Relaxed structures from a DFT study of Ni(iPr-amd)2 adsorbed on Ni/Si-terminated NiSi(111) precovered with 1.3 N(CH3)2 per nm²

They can include metastable forms and reference structures, such as a clean host or a free molecule. Learned potentials proposed many of the starting structures, and made any amorphous part.

A slab (C20H46N6Ni57Si64), relaxed in rev-vdW-DF2 with the first 68 atoms held:
193
Lattice="12.7812 0 0 -2.3901 12.0786 0 0 0 30" pbc="T T F"
Si 12.391 1.375 6
Si 5.402 4.395 6
Si 11.195 7.415 6
Si 4.207 10.434 6
Ni 7.761 0.351 6.214
Ni 0.773 3.371 6.214
Ni 6.566 6.391 6.214
Ni -0.422 9.41 6.214
Si 2.795 2.331 6.349
Si 8.588 5.351 6.349
Si 1.6 8.37 6.349
Si 7.393 11.39 6.349
Si 8.068 2.721 6.425
Si 1.08 5.741 6.425
Si 6.873 8.76 6.425
Si -0.115 11.78 6.425
Ni 10.09 1.681 6.56
Ni 3.102 4.701 6.56
Ni 8.895 7.721 6.56
Ni 1.907 10.74 6.56
Si 5.46 0.657 6.774
Si 11.253 3.677 6.774
Si 4.265 6.697 6.774
Si 10.058 9.716 6.774
Ni 4.741 2.824 7.511
Ni 10.534 5.844 7.511
Ni 3.546 8.863 7.511
Ni 9.339 11.883 7.511
Ni 1.213 1.257 7.78
Ni 7.007 4.277 7.78
Ni 0.018 7.296 7.78
Ni 5.811 10.316 7.78
Si 7.483 0.404 8.517
Si 0.494 3.424 8.517
Si 6.288 6.443 8.517
Si -0.701 9.463 8.517
Ni 8.646 2.4 8.731
Ni 1.658 5.42 8.731
Ni 7.451 8.439 8.731
Ni 0.463 11.459 8.731
Si 10.668 1.36 8.866
Si 3.16 1.75 8.942
Si 3.68 4.379 8.866
Si 8.953 4.77 8.942
Si 9.473 7.399 8.866
Si 1.965 7.789 8.942
Si 2.485 10.419 8.866
Si 7.758 10.809 8.942
Ni 5.182 0.71 9.077
Ni 10.975 3.73 9.077
Ni 3.987 6.749 9.077
Ni 9.78 9.769 9.077
Si 6.345 2.706 9.291
Si -0.643 5.725 9.291
Si 5.15 8.745 9.291
Si -1.838 11.765 9.291
Ni -0.167 1.853 10.028
Ni 5.627 4.873 10.028
Ni -1.362 7.892 10.028
Ni 4.432 10.912 10.028
Ni 9.087 0.286 10.296
Ni 2.099 3.305 10.296
Ni 7.892 6.325 10.296
Ni 0.903 9.345 10.296
Si 8.368 2.453 11.033
Si 1.38 5.472 11.033
Si 7.173 8.492 11.033
Si 0.185 11.512 11.033
Ni 9.526 4.441 11.233
Ni 2.538 7.488 11.232
Ni 3.737 1.425 11.285
Ni 8.304 10.5 11.253
Si 11.548 3.38 11.437
Si 4.049 3.78 11.433
Si 4.546 6.408 11.388
Si 10.316 9.427 11.415
Si 2.829 9.883 11.442
Si 5.765 0.352 11.515
Si 11.011 0.794 11.479
Si 9.808 6.826 11.475
Ni 4.857 8.783 11.539
Ni -2.159 11.791 11.524
Ni 6.06 2.707 11.571
Ni -0.936 5.753 11.573
Si 1.443 1.707 11.777
Si 7.24 4.734 11.768
Si 0.24 7.756 11.757
Si 6.008 10.802 11.795
Ni 6.511 6.923 12.491
Ni 0.715 3.915 12.587
Ni 7.704 0.937 12.662
Ni -0.587 9.938 12.67
Ni 2.955 5.309 12.8
Ni 9.953 2.329 12.892
Ni 8.758 8.398 12.909
Ni 1.77 11.377 12.938
Ni 4.52 3.468 13.649
Si 9.174 4.371 13.629
Si 2.159 7.274 13.594
Ni 3.326 9.325 13.569
Si 7.927 10.442 13.612
Ni 11.512 0.444 13.701
Si 3.402 1.378 13.689
Ni 10.286 6.476 13.668
Si -1.604 11.621 13.783
Si 6.496 2.461 13.902
Ni 6.839 4.709 13.945
Si 4.894 5.878 13.918
Ni -0.153 7.561 13.924
Si 5.386 8.412 13.851
Ni 1.073 1.738 13.969
Si 11.883 2.85 13.994
Si -0.599 5.331 13.977
Ni 5.539 10.693 13.974
Si 1.133 9.45 14.146
Si 8.083 6.582 14.233
Si 10.684 8.782 14.174
Si 2.331 3.67 14.341
Si 9.297 0.534 14.371
Si 3.36 11.333 14.68
Ni 7.124 0.932 15.364
H 3.662 8.571 15.935
N 10.66 9.117 15.91
H -0.648 10.636 15.892
N 2.176 4.104 16.033
H 3.36 5.854 15.985
N 9.092 0.578 16.201
H 5.407 4.118 16.153
H 8.496 10.521 16.172
H 5.901 10.752 16.295
H 9.433 7.454 16.361
N 2.799 11.154 16.429
H 1.03 2.4 16.494
H 11.661 0.794 16.566
H 9.619 5.085 16.618
C 2.616 5.354 16.621
C -1.306 10.095 16.593
H 7.038 3.693 16.735
N 5.727 1.293 16.814
H 1.767 6.055 16.77
C 10.182 8.104 16.837
C 1.326 3.362 16.942
H 1.539 9.484 16.862
C 6.592 11.336 16.936
C 4.892 0.299 16.996
H 3.006 1.248 17.038
C 9.711 1.608 17.003
C 5.987 3.809 17.029
C 3.584 8.862 16.989
H 11.14 4.323 17.109
C 7.865 10.502 17.073
H -1.922 10.849 17.125
H 0.403 3.928 17.18
H 11.019 7.465 17.182
H 7.567 9.454 17.241
C 2.5 9.913 17.216
H 4.567 9.232 17.316
H -0.656 9.598 17.341
C 11.163 1.377 17.354
N 8.964 2.572 17.362
H 11.689 2.328 17.471
C 10.185 4.717 17.486
C 3.531 0.481 17.63
C 5.438 2.521 17.614
H 3.087 5.169 17.607
H 3.339 7.961 17.571
H 0.558 11.639 17.558
H 4.344 2.647 17.675
H 9.718 8.574 17.721
H 5.91 4.614 17.779
H 1.849 3.167 17.901
H 8.479 10.813 17.931
H 10.402 5.567 18.148
C 9.378 3.666 18.243
H 4.981 12.061 18.206
H 11.25 0.824 18.303
C 5.936 11.531 18.299
H 8.427 4.156 18.522
H 3.552 0.816 18.675
C 2.418 10.142 18.736
H 5.765 10.549 18.764
H 8.977 0.026 18.979
H 7.079 2.207 18.993
C 5.986 2.299 19.033
H 1.513 10.654 19.077
H 3.293 10.706 19.091
H 2.435 9.159 19.229
H 5.579 1.387 19.495
H 11.085 2.949 19.454
C 10.033 3.244 19.566
H 5.725 3.156 19.673
H 9.484 2.409 20.027
H 10 4.092 20.267

A slab (C20H46N6Ni57Si64), relaxed in rev-vdW-DF2 with the first 68 atoms held:
193
Lattice="12.7812 0 0 -2.3901 12.0786 0 0 0 30" pbc="T T F"
Si 12.391 1.375 6
Si 5.402 4.395 6
Si 11.195 7.415 6
Si 4.207 10.434 6
Ni 7.761 0.351 6.214
Ni 0.773 3.371 6.214
Ni 6.566 6.391 6.214
Ni -0.422 9.41 6.214
Si 2.795 2.331 6.349
Si 8.588 5.351 6.349
Si 1.6 8.37 6.349
Si 7.393 11.39 6.349
Si 8.068 2.721 6.425
Si 1.08 5.741 6.425
Si 6.873 8.76 6.425
Si -0.115 11.78 6.425
Ni 10.09 1.681 6.56
Ni 3.102 4.701 6.56
Ni 8.895 7.721 6.56
Ni 1.907 10.74 6.56
Si 5.46 0.657 6.774
Si 11.253 3.677 6.774
Si 4.265 6.697 6.774
Si 10.058 9.716 6.774
Ni 4.741 2.824 7.511
Ni 10.534 5.844 7.511
Ni 3.546 8.863 7.511
Ni 9.339 11.883 7.511
Ni 1.213 1.257 7.78
Ni 7.007 4.277 7.78
Ni 0.018 7.296 7.78
Ni 5.811 10.316 7.78
Si 7.483 0.404 8.517
Si 0.494 3.424 8.517
Si 6.288 6.443 8.517
Si -0.701 9.463 8.517
Ni 8.646 2.4 8.731
Ni 1.658 5.42 8.731
Ni 7.451 8.439 8.731
Ni 0.463 11.459 8.731
Si 10.668 1.36 8.866
Si 3.16 1.75 8.942
Si 3.68 4.379 8.866
Si 8.953 4.77 8.942
Si 9.473 7.399 8.866
Si 1.965 7.789 8.942
Si 2.485 10.419 8.866
Si 7.758 10.809 8.942
Ni 5.182 0.71 9.077
Ni 10.975 3.73 9.077
Ni 3.987 6.749 9.077
Ni 9.78 9.769 9.077
Si 6.345 2.706 9.291
Si -0.643 5.725 9.291
Si 5.15 8.745 9.291
Si -1.838 11.765 9.291
Ni -0.167 1.853 10.028
Ni 5.627 4.873 10.028
Ni -1.362 7.892 10.028
Ni 4.432 10.912 10.028
Ni 9.087 0.286 10.296
Ni 2.099 3.305 10.296
Ni 7.892 6.325 10.296
Ni 0.903 9.345 10.296
Si 8.368 2.453 11.033
Si 1.38 5.472 11.033
Si 7.173 8.492 11.033
Si 0.185 11.512 11.033
Ni 9.526 4.441 11.233
Ni 2.538 7.488 11.231
Ni 3.737 1.425 11.284
Ni 8.304 10.5 11.253
Si 11.548 3.38 11.437
Si 4.049 3.781 11.433
Si 4.547 6.41 11.387
Si 10.317 9.427 11.415
Si 2.829 9.883 11.443
Si 5.766 0.353 11.514
Si 11.011 0.795 11.479
Si 9.808 6.827 11.475
Ni 4.856 8.784 11.54
Ni -2.158 11.791 11.524
Ni 6.06 2.708 11.571
Ni -0.936 5.754 11.573
Si 1.443 1.708 11.778
Si 7.24 4.735 11.768
Si 0.24 7.757 11.757
Si 6.008 10.803 11.796
Ni 6.511 6.925 12.492
Ni 0.715 3.916 12.588
Ni 7.705 0.938 12.663
Ni -0.587 9.939 12.671
Ni 2.956 5.311 12.799
Ni 9.953 2.33 12.893
Ni 8.758 8.398 12.909
Ni 1.77 11.379 12.936
Ni 4.521 3.471 13.649
Si 9.174 4.372 13.63
Si 2.163 7.278 13.596
Ni 3.326 9.332 13.574
Si 7.927 10.442 13.612
Ni 11.513 0.445 13.7
Si 3.403 1.381 13.687
Ni 10.287 6.477 13.668
Si -1.602 11.623 13.784
Si 6.497 2.464 13.901
Ni 6.838 4.712 13.945
Si 4.893 5.88 13.916
Ni -0.151 7.562 13.925
Si 5.383 8.413 13.854
Ni 1.075 1.741 13.97
Si 11.884 2.851 13.993
Si -0.598 5.333 13.978
Ni 5.54 10.694 13.976
Si 1.132 9.452 14.144
Si 8.084 6.584 14.232
Si 10.684 8.782 14.176
Si 2.334 3.673 14.343
Si 9.3 0.533 14.373
Si 3.36 11.346 14.678
Ni 7.132 0.94 15.363
N 10.658 9.116 15.912
H -0.644 10.629 15.898
N 2.182 4.11 16.035
H 3.393 5.843 15.99
H 3.656 8.598 15.951
N 9.095 0.575 16.205
H 5.471 4.152 16.156
H 8.483 10.504 16.178
H 5.893 10.752 16.295
H 9.427 7.456 16.361
N 2.791 11.181 16.424
H 11.666 0.778 16.546
H 1.009 2.425 16.493
C 2.637 5.354 16.622
C -1.311 10.096 16.597
H 9.574 5.081 16.663
N 5.739 1.316 16.811
H 7.087 3.694 16.753
H 1.798 6.068 16.764
C 10.179 8.102 16.837
H 1.52 9.518 16.847
C 1.312 3.386 16.939
C 6.585 11.333 16.939
C 4.892 0.33 16.987
H 3.021 1.306 17.011
C 9.724 1.596 17.011
C 6.035 3.827 17.036
C 3.56 8.889 17.003
H 11.119 4.335 17.099
C 7.853 10.493 17.08
H -1.929 10.855 17.118
H 0.393 3.965 17.161
H 11.013 7.459 17.181
C 2.477 9.945 17.213
C 11.18 1.363 17.339
H 4.539 9.253 17.349
H 7.551 9.447 17.253
H 11.708 2.315 17.445
N 8.982 2.555 17.392
H -0.67 9.601 17.353
C 10.172 4.712 17.509
H 0.54 11.696 17.522
C 3.526 0.529 17.605
C 5.458 2.546 17.609
H 3.1 5.165 17.611
H 3.3 7.988 17.58
H 4.365 2.689 17.657
H 9.716 8.571 17.723
H 5.964 4.63 17.789
H 1.82 3.191 17.905
H 8.47 10.807 17.935
H 10.397 5.559 18.174
H 4.972 12.063 18.204
H 11.281 0.815 18.29
C 9.404 3.641 18.278
C 5.926 11.531 18.3
H 8.454 4.112 18.591
H 3.539 0.859 18.653
C 2.375 10.181 18.73
H 5.751 10.549 18.765
H 8.966 0.025 18.981
H 7.077 2.203 19.009
C 5.985 2.312 19.035
H 1.466 10.696 19.055
H 3.246 10.745 19.095
H 2.384 9.2 19.228
H 11.158 2.946 19.435
H 5.558 1.405 19.489
C 10.103 3.215 19.578
H 5.729 3.171 19.674
H 9.586 2.359 20.039
H 10.069 4.051 20.292

A slab (C20H46N6Ni57Si64), relaxed in rev-vdW-DF2 with the first 68 atoms held:
193
Lattice="12.7812 0 0 -2.3901 12.0786 0 0 0 30" pbc="T T F"
Si 12.391 1.375 6
Si 5.402 4.395 6
Si 11.195 7.415 6
Si 4.207 10.434 6
Ni 7.761 0.351 6.214
Ni 0.773 3.371 6.214
Ni 6.566 6.391 6.214
Ni -0.422 9.41 6.214
Si 2.795 2.331 6.349
Si 8.588 5.351 6.349
Si 1.6 8.37 6.349
Si 7.393 11.39 6.349
Si 8.068 2.721 6.425
Si 1.08 5.741 6.425
Si 6.873 8.76 6.425
Si -0.115 11.78 6.425
Ni 10.09 1.681 6.56
Ni 3.102 4.701 6.56
Ni 8.895 7.721 6.56
Ni 1.907 10.74 6.56
Si 5.46 0.657 6.774
Si 11.253 3.677 6.774
Si 4.265 6.697 6.774
Si 10.058 9.716 6.774
Ni 4.741 2.824 7.511
Ni 10.534 5.844 7.511
Ni 3.546 8.863 7.511
Ni 9.339 11.883 7.511
Ni 1.213 1.257 7.78
Ni 7.007 4.277 7.78
Ni 0.018 7.296 7.78
Ni 5.811 10.316 7.78
Si 7.483 0.404 8.517
Si 0.494 3.424 8.517
Si 6.288 6.443 8.517
Si -0.701 9.463 8.517
Ni 8.646 2.4 8.731
Ni 1.658 5.42 8.731
Ni 7.451 8.439 8.731
Ni 0.463 11.459 8.731
Si 10.668 1.36 8.866
Si 3.16 1.75 8.942
Si 3.68 4.379 8.866
Si 8.953 4.77 8.942
Si 9.473 7.399 8.866
Si 1.965 7.789 8.942
Si 2.485 10.419 8.866
Si 7.758 10.809 8.942
Ni 5.182 0.71 9.077
Ni 10.975 3.73 9.077
Ni 3.987 6.749 9.077
Ni 9.78 9.769 9.077
Si 6.345 2.706 9.291
Si -0.643 5.725 9.291
Si 5.15 8.745 9.291
Si -1.838 11.765 9.291
Ni -0.167 1.853 10.028
Ni 5.627 4.873 10.028
Ni -1.362 7.892 10.028
Ni 4.432 10.912 10.028
Ni 9.087 0.286 10.296
Ni 2.099 3.305 10.296
Ni 7.892 6.325 10.296
Ni 0.903 9.345 10.296
Si 8.368 2.453 11.033
Si 1.38 5.472 11.033
Si 7.173 8.492 11.033
Si 0.185 11.512 11.033
Ni 9.525 4.443 11.232
Ni 2.534 7.469 11.197
Ni 8.329 10.496 11.238
Ni 3.724 1.44 11.274
Si 11.536 3.379 11.424
Si 4.543 6.409 11.391
Si 10.345 9.432 11.414
Si 5.735 0.358 11.472
Si 11.018 0.787 11.478
Si 4.049 3.789 11.465
Si 9.821 6.824 11.458
Si 2.818 9.855 11.496
Ni -2.148 11.794 11.529
Ni 6.067 2.716 11.595
Ni -0.929 5.756 11.572
Ni 4.854 8.791 11.567
Si 6.039 10.779 11.733
Si 1.441 1.713 11.774
Si 7.235 4.739 11.77
Si 0.248 7.765 11.77
Ni 6.494 6.926 12.493
Ni 0.697 3.923 12.581
Ni 7.645 0.893 12.662
Ni -0.572 9.954 12.698
Ni 2.955 5.352 12.816
Ni 9.911 2.307 12.883
Ni 8.779 8.39 12.876
Ni 1.758 11.414 12.934
Si 9.176 4.372 13.619
Si 2.219 7.387 13.573
Si 7.997 10.428 13.606
Ni 11.511 0.449 13.708
Si 3.388 1.418 13.689
Ni 4.535 3.492 13.69
Ni 10.301 6.471 13.652
Ni 3.326 9.481 13.692
Si -1.605 11.629 13.799
Ni -0.123 7.601 13.939
Si 5.26 8.342 13.924
Ni 5.634 10.595 13.875
Ni 1.057 1.75 13.957
Si 6.572 2.485 14
Si 11.856 2.854 13.968
Ni 6.853 4.72 13.958
Si -0.572 5.357 13.971
Si 4.901 5.878 13.964
Si 8.088 6.597 14.185
Si 10.678 8.77 14.169
Si 3.688 11.793 14.18
Si 9.265 0.488 14.291
Si 2.296 3.702 14.328
Si 1.133 9.52 14.254
Ni 6.774 1.168 15.832
N 10.541 9.112 15.895
N 2.005 4.142 15.995
H 3.122 5.934 16
H -0.76 10.624 15.958
N 8.822 0.607 16.073
H 4.687 3.84 16.124
H 8.285 10.593 16.092
H 3.523 8.502 16.222
H 9.137 7.58 16.304
H 5.65 10.776 16.342
H 0.963 2.363 16.442
H 11.375 1.121 16.462
H 9.051 5.133 16.537
C 2.339 5.425 16.58
H 1.458 6.099 16.625
C -1.389 10.017 16.629
H 6.301 3.699 16.831
C 9.968 8.117 16.787
C 9.344 1.702 16.857
C 1.147 3.363 16.866
C 6.381 11.396 16.896
N 5.255 1.205 16.966
H 0.164 3.859 17.006
C 7.688 10.612 17.016
C 5.229 3.692 17.067
H 10.726 7.369 17.094
H 2.623 0.61 17.208
C 10.795 1.635 17.245
N 8.457 2.557 17.188
N 2.98 10.993 17.157
C 4.684 0.012 17.335
H 10.554 4.521 17.263
C 3.523 8.631 17.313
H -0.708 9.455 17.299
H 7.436 9.569 17.264
H -1.985 10.715 17.251
H 11.218 2.631 17.403
H 1.537 9.432 17.366
C 9.513 4.805 17.479
H 2.72 5.286 17.61
H 4.548 8.898 17.618
C 4.807 2.391 17.723
H 5.004 4.546 17.726
H 9.574 8.605 17.695
C 2.545 9.725 17.734
H 3.704 2.403 17.77
H 3.261 7.672 17.784
H 8.33 11.001 17.82
C 3.272 0.046 17.898
H 1.61 3.246 17.866
H 0.484 11.113 18
C 8.698 3.679 18.11
H 10.911 1.064 18.18
H 9.534 5.662 18.169
H 7.257 0.115 18.263
H 7.694 4.097 18.292
C 5.821 11.655 18.294
H 5.645 10.683 18.777
H 8.928 0.13 18.92
H 3.21 0.532 18.883
H 6.451 2.353 19.141
C 5.353 2.318 19.161
C 2.51 9.78 19.274
H 10.307 2.987 19.449
C 9.242 3.253 19.48
H 5.06 1.386 19.668
H 2.22 8.799 19.682
H 3.511 10.028 19.658
H 1.807 10.53 19.66
H 4.985 3.167 19.76
H 8.68 2.398 19.882
H 9.129 4.091 20.184

A slab (C20H46N6Ni57Si64), relaxed in rev-vdW-DF2 with the first 68 atoms held:
193
Lattice="12.7812 0 0 -2.3901 12.0786 0 0 0 30" pbc="T T F"
Si 12.391 1.375 6
Si 5.402 4.395 6
Si 11.195 7.415 6
Si 4.207 10.434 6
Ni 7.761 0.351 6.214
Ni 0.773 3.371 6.214
Ni 6.566 6.391 6.214
Ni -0.422 9.41 6.214
Si 2.795 2.331 6.349
Si 8.588 5.351 6.349
Si 1.6 8.37 6.349
Si 7.393 11.39 6.349
Si 8.068 2.721 6.425
Si 1.08 5.741 6.425
Si 6.873 8.76 6.425
Si -0.115 11.78 6.425
Ni 10.09 1.681 6.56
Ni 3.102 4.701 6.56
Ni 8.895 7.721 6.56
Ni 1.907 10.74 6.56
Si 5.46 0.657 6.774
Si 11.253 3.677 6.774
Si 4.265 6.697 6.774
Si 10.058 9.716 6.774
Ni 4.741 2.824 7.511
Ni 10.534 5.844 7.511
Ni 3.546 8.863 7.511
Ni 9.339 11.883 7.511
Ni 1.213 1.257 7.78
Ni 7.007 4.277 7.78
Ni 0.018 7.296 7.78
Ni 5.811 10.316 7.78
Si 7.483 0.404 8.517
Si 0.494 3.424 8.517
Si 6.288 6.443 8.517
Si -0.701 9.463 8.517
Ni 8.646 2.4 8.731
Ni 1.658 5.42 8.731
Ni 7.451 8.439 8.731
Ni 0.463 11.459 8.731
Si 10.668 1.36 8.866
Si 3.16 1.75 8.942
Si 3.68 4.379 8.866
Si 8.953 4.77 8.942
Si 9.473 7.399 8.866
Si 1.965 7.789 8.942
Si 2.485 10.419 8.866
Si 7.758 10.809 8.942
Ni 5.182 0.71 9.077
Ni 10.975 3.73 9.077
Ni 3.987 6.749 9.077
Ni 9.78 9.769 9.077
Si 6.345 2.706 9.291
Si -0.643 5.725 9.291
Si 5.15 8.745 9.291
Si -1.838 11.765 9.291
Ni -0.167 1.853 10.028
Ni 5.627 4.873 10.028
Ni -1.362 7.892 10.028
Ni 4.432 10.912 10.028
Ni 9.087 0.286 10.296
Ni 2.099 3.305 10.296
Ni 7.892 6.325 10.296
Ni 0.903 9.345 10.296
Si 8.368 2.453 11.033
Si 1.38 5.472 11.033
Si 7.173 8.492 11.033
Si 0.185 11.512 11.033
Ni 3.743 1.422 11.198
Ni 9.531 4.461 11.211
Ni 8.315 10.488 11.211
Ni 2.542 7.471 11.26
Si 5.769 0.378 11.412
Si 11.537 3.397 11.4
Si 10.333 9.426 11.423
Si 11.01 0.792 11.466
Si 4.028 3.809 11.518
Ni -0.956 5.769 11.53
Si 4.571 6.401 11.467
Si 9.811 6.836 11.482
Ni 4.857 8.752 11.544
Si 2.846 9.842 11.46
Ni 6.057 2.757 11.617
Ni -2.124 11.802 11.576
Si 7.238 4.751 11.729
Si 1.454 1.722 11.752
Si 0.254 7.752 11.752
Si 6.006 10.805 11.788
Ni 7.673 0.958 12.603
Ni -0.496 9.958 12.57
Ni 0.635 3.912 12.65
Ni 6.399 6.962 12.838
Ni 1.754 11.401 12.83
Ni 9.982 2.386 12.897
Ni 2.98 5.379 12.913
Ni 8.72 8.369 12.887
Si 3.433 1.38 13.567
Si 9.248 4.451 13.575
Si 2.195 7.449 13.64
Si 7.987 10.46 13.56
Ni 11.529 0.455 13.652
Ni 10.341 6.524 13.696
Ni 3.328 9.561 13.683
Ni 4.506 3.512 13.789
Si -0.438 5.532 13.801
Si 5.359 8.642 13.832
Ni 1.091 1.561 13.915
Ni 6.896 4.658 13.871
Ni -0.139 7.745 13.921
Si 10.68 8.902 13.985
Ni 5.655 10.839 13.994
Si -1.738 11.394 13.973
Si 3.67 11.947 14.001
Si 6.397 2.375 14.075
Si 9.345 0.589 14.203
Si 11.894 2.755 14.184
Si 2.295 3.51 14.216
Si 1.097 9.692 14.298
Si 4.846 5.757 14.389
Si 8.122 6.549 14.383
H 7.54 9.039 15.614
Ni 6 3.883 15.854
N 11.873 2.981 15.964
N 0.853 9.978 16.003
H 1.595 11.95 15.997
N 4.425 6.193 16.111
H 7.959 1.502 16.199
H -0.274 4.982 16.229
N 8.154 6.563 16.229
H 5.643 7.847 16.197
H 3.173 8.655 16.173
H 1.035 3.778 16.316
H 11.006 1.089 16.358
H 9.785 7.938 16.409
H 0.133 8.032 16.383
C -0.037 3.959 16.57
H 10.363 4.338 16.647
C 7.954 9.016 16.629
H 8.586 9.912 16.744
C 1.097 11.238 16.67
C 11.722 1.794 16.808
H 2.767 1.993 16.789
N 7.688 4.292 16.845
C 8.505 5.325 16.798
C 4.859 7.423 16.847
H 1.925 6.149 16.915
C 8.796 7.769 16.884
C 0.205 9.017 16.875
H -0.106 1.248 16.951
C 3.849 5.237 16.966
H 10.523 6.07 16.951
H 0.144 11.692 17.004
N 4.475 4.11 17.117
C 3.804 8.513 17.059
H -0.827 9.333 17.14
H 6.51 1.781 17.194
C 7.611 1.79 17.203
C 9.945 5.181 17.223
H 4.316 9.472 17.247
H 7.117 9.098 17.337
H 9.279 3.038 17.501
C 8.192 3.128 17.635
H 1.742 11.095 17.562
H -0.141 3.937 17.669
C 2.57 5.644 17.651
H 11.34 2.095 17.803
C 2.835 2.285 17.847
H 0.778 8.902 17.817
H 7.952 1.004 17.897
H 3.158 8.306 17.925
H 6.288 6.292 18.043
H 4.934 2.364 18.064
H 1.922 2.831 18.113
C 4.106 3.086 18.124
H 2.036 4.791 18.073
C 5.516 7.058 18.182
H 10.095 4.965 18.291
C 9.003 7.657 18.406
H 2.855 1.371 18.459
H 2.758 6.36 18.464
H 5.97 7.956 18.626
H 9.91 7.118 18.698
H 9.088 8.676 18.813
H 4.779 6.688 18.91
H 8.143 7.178 18.893
C 7.907 3.382 19.121
H 6.825 3.373 19.307
H 8.299 4.354 19.453
C 4.119 3.643 19.555
H 8.367 2.592 19.735
H 4.987 4.295 19.722
H 3.212 4.218 19.786
H 4.174 2.807 20.269
